First-principles data

PET-MAD corrected by r²SCAN, by classical dynamics predicts that TlCu5Se3 (P42/mnm, tetragonal) (element: Cu, temperature: 600, vacancies: 4) has a log10 Cu self-diffusivity (or upper limit) in MD simulations with a DFT-corrected force field at T = 600 K and 4% Cu-site vacancy concentration of -6.09 cm²/s and a Cu diffusion activation energy E_a (4% of Cu sites vacant, MD with a DFT-corrected MLIP) of 0.41 eV.